Computed values

When BaIrZn2Ga [P4/mmm] is calculated with r2SCAN, the reflectance at 450 nm is 44 %, the reflectance at 550 nm is 39 %, the reflectance at 633 nm is 37 % and the reflectance at 650 nm is 36 %. We ran r2SCAN on Sr2ZnIn [Fm-3m] and found that its reflectance at 450 nm is 68 %, its reflectance at 550 nm is 60 %, its reflectance at 633 nm is 55 % and its reflectance at 650 nm is 55 %. When orthorhombic La-Rh-Ir-Sn compound La$_2$RhIrSn$_4$ [Amm2] is calculated with r2SCAN, the reflectance at 450 nm is 39 %, the reflectance at 550 nm is 45 %, the reflectance at 633 nm is 48 % and the reflectance at 650 nm is 48 %. We ran r2SCAN on rhombohedral Na-Au-Ga compound Na$_6$Au$_2$Ga [R-3m] and found that its reflectance at 450 nm is 54 %, its reflectance at 550 nm is 36 %, its reflectance at 633 nm is 53 % and its reflectance at 650 nm is 57 %. We ran r2SCAN on hexagonal DyAgGe (dysprosium silver germanide) [P-62m] and found that its reflectance at 450 nm is 47 %, its reflectance at 550 nm is 46 %, its reflectance at 633 nm is 47 % and its reflectance at 650 nm is 48 %. When SrCa3Zn8 [R3m] is calculated with r2SCAN, the reflectance at 450 nm is 73 %, the reflectance at 550 nm is 69 %, the reflectance at 633 nm is 82 % and the reflectance at 650 nm is 83 %. When monoclinic La$_4$RhPTe$_2$ [P2/m] is calculated with r²SCAN+rVV10, the reflectance at 450 nm is 37 %, the reflectance at 550 nm is 37 %, the reflectance at 633 nm is 35 % and the reflectance at 650 nm is 35 %. We ran r2SCAN on tetragonal Ba-Au-Zn compound BaAu$_8$Zn$_4$ [I4/mmm] and found that its reflectance at 450 nm is 69 %, its reflectance at 550 nm is 77 %, its reflectance at 633 nm is 77 % and its reflectance at 650 nm is 77 %. We ran r²SCAN+rVV10 on monoclinic NiZr$_2$Te$_4$ (nickel zirconium telluride) [Cm] and found that its reflectance at 450 nm is 41 %, its reflectance at 550 nm is 41 %, its reflectance at 633 nm is 40 % and its reflectance at 650 nm is 40 %. When tetragonal Ti$_2$Pt$_9$Ge (titanium platinum germanide) [P4/mmm] is calculated with r2SCAN, the reflectance at 450 nm is 64 %, the reflectance at 550 nm is 61 %, the reflectance at 633 nm is 59 % and the reflectance at 650 nm is 59 %. When tetragonal Ba-Mg-Ru-In compound BaMgRuIn$_2$ [P4/mmm] is calculated with r2SCAN, the reflectance at 450 nm is 43 %, the reflectance at 550 nm is 43 %, the reflectance at 633 nm is 44 % and the reflectance at 650 nm is 43 %. We ran r2SCAN on hexagonal Mg-Cu compound MgCu$_2$ [P6$_3$/mmc] and found that its reflectance at 450 nm is 67 %, its reflectance at 550 nm is 76 %, its reflectance at 633 nm is 80 % and its reflectance at 650 nm is 82 %. We ran r2SCAN on tetragonal LaAu$_2$Al$_4$Si (lanthanum gold aluminum silicide) [P4/nmm] and found that its reflectance at 450 nm is 48 %, its reflectance at 550 nm is 50 %, its reflectance at 633 nm is 49 % and its reflectance at 650 nm is 49 %. We ran r2SCAN on orthorhombic Y-Au compound YAu$_3$ [Pmmn] and found that its reflectance at 450 nm is 48 %, its reflectance at 550 nm is 60 %, its reflectance at 633 nm is 65 % and its reflectance at 650 nm is 64 %. When MgPtCuZn [I-4m2] is calculated with r2SCAN, the reflectance at 450 nm is 42 %, the reflectance at 550 nm is 69 %, the reflectance at 633 nm is 76 % and the reflectance at 650 nm is 77 %. When La2ZnAl7 [P4mm] is calculated with r2SCAN, the reflectance at 450 nm is 61 %, the reflectance at 550 nm is 60 %, the reflectance at 633 nm is 60 % and the reflectance at 650 nm is 59 %. We ran r2SCAN on orthorhombic Nb-Rh compound NbRh [Pmma] and found that its reflectance at 450 nm is 54 %, its reflectance at 550 nm is 58 %, its reflectance at 633 nm is 59 % and its reflectance at 650 nm is 59 %. We ran r2SCAN on tetragonal Nb-Fe compound Nb$_3$Fe$_2$ [P4/mmm] and found that its reflectance at 450 nm is 55 %, its reflectance at 550 nm is 56 %, its reflectance at 633 nm is 57 % and its reflectance at 650 nm is 58 %. When orthorhombic Sr-Au-Al compound Sr$_2$Au$_2$Al [Fdd2] is calculated with r2SCAN, the reflectance at 450 nm is 65 %, the reflectance at 550 nm is 65 %, the reflectance at 633 nm is 67 % and the reflectance at 650 nm is 67 %. We ran r2SCAN on Pd6ZnSi [I4/mmm] and found that its reflectance at 450 nm is 54 %, its reflectance at 550 nm is 56 %, its reflectance at 633 nm is 61 % and its reflectance at 650 nm is 62 %. We ran r2SCAN on TiMoGaC [P-6m2] and found that its reflectance at 450 nm is 49 %, its reflectance at 550 nm is 45 %, its reflectance at 633 nm is 53 % and its reflectance at 650 nm is 54 %. When orthorhombic Ti-Nb-Ru compound Ti$_5$NbRu$_6$ [Immm] is calculated with r2SCAN, the reflectance at 450 nm is 64 %, the reflectance at 550 nm is 59 %, the reflectance at 633 nm is 58 % and the reflectance at 650 nm is 57 %. When tetragonal Zr-Ru-Au compound Zr$_2$RuAu [P4/mmm] is calculated with r2SCAN, the reflectance at 450 nm is 43 %, the reflectance at 550 nm is 48 %, the reflectance at 633 nm is 54 % and the reflectance at 650 nm is 55 %. We ran r2SCAN on orthorhombic Sr-Zn-Al compound Sr$_2$ZnAl$_3$ [Pmm2] and found that its reflectance at 450 nm is 40 %, its reflectance at 550 nm is 43 %, its reflectance at 633 nm is 61 % and its reflectance at 650 nm is 63 %.